Simulation summary

Within DFT-PBE, Hf substituting for Zr (site 3 of 3) in Zr5Al2C3 [C2/m] (1 in 15) (remark: doubtful: it includes the strain energy of another functional's geometry) is found to have a substitutional energy of -0.2 eV.

Within DFT (LDA), a neutral missing Fe atom (v_Fe) in B20 FeSi (32-atom simulation cell) is found to have a net spin magnetic moment per cell of 1.998 Bohr magnetons and a highest spin moment of any atom of 0.444 Bohr magnetons.

Si-site Ge (Ge_Si) (next to 3 Co, 1 Ni and 6 Si) in cobalt nickel silicide CoNi2Si6 [#164] (substitution level 1/24) was studied in DFT-PBE (remark: doubtful: it includes the strain energy of another functional's geometry), where its substitutional energy equals 0.8 eV.

Within PET-OMAD-S (machine-learned potential), a 2D slab of HfSTe [#156] (layer number N = 1) (remark: doubtful: it includes the strain energy of another functional's geometry) is found to have an E_f of -1.2 eV per atom.